DFT (PBEsol) predicts that C diffusion along the coincidence interface of Rh(111) with Ta-terminated WC-type TaN(0001) (matched at 16:13 surface cells, rotated by 13.9°, TaN strained by 1.5% and 1.5%) (remark: the same calculation in r2SCAN missed its lab check; an idealized interface) has an energy of the interstitial C above the most stable state of C there of 0.00 eV.